Computed values

At the r2SCAN+rVV10 level, wurtzite-structure GaN containing 16.7 at.% calcium and 16.7 at.% titanium relative to total cations ((0001)-oriented film at +2% biaxial strain, single Ga32Ca8Ti8N48 special quasirandom structure) shows a volumetric mass density of 4.942 g/cm³, an effective frequency of polar phonons polarised perpendicular to c of 480 cm^-1 and an effective polar phonon frequency parallel to c of 437 cm^-1.

At the detailed balance with unit sticking on r2SCAN+rVV10//rev-vdW-DF2 level, AlCl/Mo(111) (remark: the same calculation in rev-vdW-DF2 missed its lab check on binding energies; some starts fell apart, so it may be short-lived) shows a log10 of the thermal desorption rate constant k_des in s⁻¹ at 200 °C of -27.2, a log10 of the thermal desorption rate constant k_des in s⁻¹ at 300 °C of -19.7 and a log10 of the thermal desorption rate constant k_des in s⁻¹ at 400 °C of -14.4.